Simulation summary

F-atom loss on electron ionization of gaseous SnFCl (products: SnCl⁺ + F + 2 e⁻); PBE0-D3(BJ)//ωB97X-D3(BJ) (remark: not checked against measurements); 0 K thermochemical limit for the reaction: 12.15 eV